DFT results

| Formula | Symmetry | Theory | Result |
|---|---|---|---|
| orthorhombic TaIrB | Pmma | r2SCAN | interband ε2 (0.5 eV) 52; interband ε2 (0.75 eV) 43; interband ε2 (1 eV) 36; interband ε2 (1.25 eV) 30; interband ε2 (1.5 eV) 23; interband ε2 (2 eV) 24 |
| SrRhPtSn2 | P4/nmm | r2SCAN | interband ε2 (0.5 eV) 41; interband ε2 (0.75 eV) 48; interband ε2 (1 eV) 39; interband ε2 (1.25 eV) 34; interband ε2 (1.5 eV) 27; interband ε2 (2 eV) 15 |
| tetragonal Ce2Ni3BeSi4 | P-4m2 | r2SCAN | interband ε2 (3 eV) 14; interband ε2 (5 eV) 9.9 |
| orthorhombic AgBiZnO4 | Imma | r2SCAN | interband ε2 (3 eV) 1.2; interband ε2 (5 eV) 2.2 |
| Sc4Ru3Ag | P4/mmm | r2SCAN | interband ε2 (0.5 eV) 66; interband ε2 (0.75 eV) 38; interband ε2 (1 eV) 33; interband ε2 (1.25 eV) 23; interband ε2 (1.5 eV) 18; interband ε2 (2 eV) 15 |
| La2AuTe | Cmcm | r²SCAN+rVV10 | interband ε2 (0.5 eV) 64; interband ε2 (0.75 eV) 39; interband ε2 (1 eV) 25; interband ε2 (1.25 eV) 15; interband ε2 (1.5 eV) 9.7; interband ε2 (2 eV) 6.6 |
| hexagonal ScZr11 | P6/mmm | r2SCAN | interband ε2 (0.5 eV) 111; interband ε2 (0.75 eV) 69; interband ε2 (1 eV) 50; interband ε2 (1.25 eV) 36; interband ε2 (1.5 eV) 27; interband ε2 (2 eV) 24 |
| orthorhombic Ba3Pd3In8 | Immm | r2SCAN | interband ε2 (3 eV) 11; interband ε2 (5 eV) 4.7 |
| monoclinic TiPd2Cu2 | C2/m | r2SCAN | interband ε2 (0.5 eV) 28; interband ε2 (0.75 eV) 23; interband ε2 (1 eV) 24; interband ε2 (1.25 eV) 29; interband ε2 (1.5 eV) 33; interband ε2 (2 eV) 25 |
| tetragonal Zr3Ru4Zn | P4/mmm | r2SCAN | interband ε2 (0.5 eV) 40; interband ε2 (0.75 eV) 22; interband ε2 (1 eV) 17; interband ε2 (1.25 eV) 19; interband ε2 (1.5 eV) 21; interband ε2 (2 eV) 23 |
| VPd2 | Immm | r2SCAN | interband ε2 (0.5 eV) 60; interband ε2 (0.75 eV) 55; interband ε2 (1 eV) 49; interband ε2 (1.25 eV) 40; interband ε2 (1.5 eV) 34; interband ε2 (2 eV) 33 |
| Zr2AuAl2 | C2/m | r2SCAN | interband ε2 (0.5 eV) 64; interband ε2 (0.75 eV) 42; interband ε2 (1 eV) 37; interband ε2 (1.25 eV) 29; interband ε2 (1.5 eV) 21; interband ε2 (2 eV) 16 |